Calculated properties

chalcopyrite BeGeN2 by a calculation of effective masses (r2SCAN on HSE06's structure, without spin-orbit coupling) -> hole effective mass in the lightest direction 0.80 m_e, largest principal effective mass of holes 0.95 m_e, energy separation between the highest and second-highest valence bands at the VBM k-point 0.00 eV, minimum energy separation to the next conduction band for states near the CBM 0.00 eV, minimum energy spacing between the highest and second-highest valence bands near the band edge 0.00 eV
double perovskite AlNaK2H6 by a calculation of effective masses (r2SCAN on HSE06's structure, without spin-orbit coupling) -> hole effective mass in the lightest direction 1.08 m_e, largest principal effective mass of holes 1.08 m_e, energy separation between the highest and second-highest valence bands at the VBM k-point 1.71 eV, minimum energy separation to the next conduction band for states near the CBM 3.01 eV, minimum energy spacing between the highest and second-highest valence bands near the band edge 1.26 eV, magnitude of the exchange splitting of the conduction band edge 0.00 eV
monoclinic CaSr4BaO6 (space group C2/m) by a calculation of effective masses (r2SCAN on HSE06's structure, without spin-orbit coupling) -> hole effective mass in the lightest direction 1.32 m_e, largest principal effective mass of holes 3.94 m_e, energy separation between the highest and second-highest valence bands at the VBM k-point 0.07 eV, minimum energy separation to the next conduction band for states near the CBM 0.96 eV, minimum energy spacing between the highest and second-highest valence bands near the band edge 0.01 eV
ferroelectric NbLiO3 (space group R3c) by a calculation of effective masses (r2SCAN on PBE0's structure, without spin-orbit coupling) -> hole effective mass in the lightest direction 3.29 m_e, largest principal effective mass of holes 5.29 m_e, hole density-of-states effective mass 8.83 m_e, energy separation between the highest and second-highest valence bands at the VBM k-point 0.00 eV, minimum energy spacing between the highest and second-highest valence bands near the band edge 0.00 eV
trigonal Ta2SnO6 (space group P-31m) by a calculation of effective masses (r2SCAN on HSE06's structure, without spin-orbit coupling) -> hole effective mass in the lightest direction 0.54 m_e, largest principal effective mass of holes 0.69 m_e, energy separation between the highest and second-highest valence bands at the VBM k-point 2.42 eV, minimum energy separation to the next conduction band for states near the CBM 0.02 eV, minimum energy spacing between the highest and second-highest valence bands near the band edge 2.32 eV
hexagonal Zn2Ca2LiP3 (space group P6_3/mmc) by a calculation of effective masses (r2SCAN on HSE06's structure, without spin-orbit coupling) -> hole effective mass in the lightest direction 0.43 m_e, largest principal effective mass of holes 0.63 m_e, energy separation between the highest and second-highest valence bands at the VBM k-point 0.00 eV, minimum energy separation to the next conduction band for states near the CBM 0.00 eV, minimum energy spacing between the highest and second-highest valence bands near the band edge 0.00 eV, r2SCAN mean effective mass m* of the heavier carrier type 0.48 m_e
orthorhombic HfPI (space group Pmmn) by a calculation of effective masses (r2SCAN on HSE06+D3's structure, without spin-orbit coupling) -> hole effective mass in the lightest direction 0.12 m_e, largest principal effective mass of holes 0.47 m_e, energy separation between the highest and second-highest valence bands at the VBM k-point 0.11 eV, minimum energy separation to the next conduction band for states near the CBM 0.00 eV, minimum energy spacing between the highest and second-highest valence bands near the band edge 0.06 eV
orthorhombic PdGeS3 (space group Pmma) by a calculation of effective masses (r2SCAN on HSE06+D3's structure, without spin-orbit coupling) -> hole effective mass in the lightest direction 0.37 m_e, largest principal effective mass of holes 1.90 m_e, energy separation between the highest and second-highest valence bands at the VBM k-point 0.61 eV, minimum energy separation to the next conduction band for states near the CBM 0.66 eV, minimum energy spacing between the highest and second-highest valence bands near the band edge 0.45 eV, magnitude of the exchange splitting of the conduction band edge 0.00 eV
tetragonal BaO (space group P4/nmm) by a calculation of effective masses (r2SCAN on HSE06's structure, without spin-orbit coupling) -> hole effective mass in the lightest direction 1.537 m_e, largest principal effective mass of holes 3.606 m_e, energy separation between the highest and second-highest valence bands at the VBM k-point 0.67 eV
cubic SnCa3S4 (space group Pm-3m) by a calculation of effective masses (r2SCAN on HSE06's structure, without spin-orbit coupling) -> hole effective mass in the lightest direction 0.03 m_e, largest principal effective mass of holes 0.03 m_e, energy separation between the highest and second-highest valence bands at the VBM k-point 3.00 eV, minimum energy separation to the next conduction band for states near the CBM 0.00 eV, minimum energy spacing between the highest and second-highest valence bands near the band edge 3.00 eV, r2SCAN mean effective mass m* of the heavier carrier type 0.24 m_e
orthorhombic AlAuS3 (space group Pmma) by a calculation of effective masses (r2SCAN on HSE06+D3's structure, without spin-orbit coupling) -> hole effective mass in the lightest direction 0.48 m_e, largest principal effective mass of holes 5.95 m_e, energy separation between the highest and second-highest valence bands at the VBM k-point 0.44 eV, minimum energy separation to the next conduction band for states near the CBM 0.74 eV, minimum energy spacing between the highest and second-highest valence bands near the band edge 0.39 eV, magnitude of the exchange splitting of the conduction band edge 0.00 eV
monoclinic Te2BrCl (space group C2/m) by a calculation of effective masses (r2SCAN on HSE06+D3's structure, without spin-orbit coupling) -> hole effective mass in the lightest direction 1.13 m_e, largest principal effective mass of holes 2.35 m_e, energy separation between the highest and second-highest valence bands at the VBM k-point 0.83 eV, minimum energy separation to the next conduction band for states near the CBM 0.45 eV, minimum energy spacing between the highest and second-highest valence bands near the band edge 0.39 eV, r2SCAN mean effective mass m* of the heavier carrier type 1.60 m_e
cubic TaCu3Te4 (space group P-43m) by a calculation of effective masses (r2SCAN on HSE06's structure, without spin-orbit coupling) -> hole effective mass in the lightest direction 0.617 m_e, largest principal effective mass of holes 0.617 m_e, energy separation between the highest and second-highest valence bands at the VBM k-point 0.00 eV
3R-GaAgO2 by a calculation of effective masses (r2SCAN on HSE06's structure, without spin-orbit coupling) -> hole effective mass in the lightest direction 0.95 m_e, largest principal effective mass of holes 1.15 m_e, energy separation between the highest and second-highest valence bands at the VBM k-point 1.04 eV, minimum energy separation to the next conduction band for states near the CBM 4.55 eV, minimum energy spacing between the highest and second-highest valence bands near the band edge 0.94 eV
monoclinic YSbO4 (space group P2/c) by a calculation of effective masses (r2SCAN on HSE06's structure, without spin-orbit coupling) -> hole effective mass in the lightest direction 2.29 m_e, largest principal effective mass of holes 5.48 m_e, energy separation between the highest and second-highest valence bands at the VBM k-point 0.11 eV, minimum energy separation to the next conduction band for states near the CBM 1.97 eV, minimum energy spacing between the highest and second-highest valence bands near the band edge 0.00 eV, magnitude of the exchange splitting of the conduction band edge 0.00 eV
monoclinic SnZnGeO5 (space group C2/c) by a calculation of effective masses (r2SCAN on HSE06's structure, without spin-orbit coupling) -> hole effective mass in the lightest direction 1.88 m_e, largest principal effective mass of holes 4.18 m_e, energy separation between the highest and second-highest valence bands at the VBM k-point 0.31 eV, minimum energy separation to the next conduction band for states near the CBM 3.63 eV, minimum energy spacing between the highest and second-highest valence bands near the band edge 0.09 eV